Calculated properties

With HISS, we obtain for one N atom replacing O in the vicinity of the bixbyite-type In₂O₃(001)/amorphous Al₂O₃ interface (distance to interface 1: 2.5 Å, bixbyite In₂O₃ side) (remark: one site in one model; a metastable level in HSE06; includes a wider rearrangement of the stack; an unsure charge correction; the same calculation in HSE06 missed its lab check) an ε(+4/+3) relative to the valence band maximum of bixbyite In₂O₃ of 2.72 eV.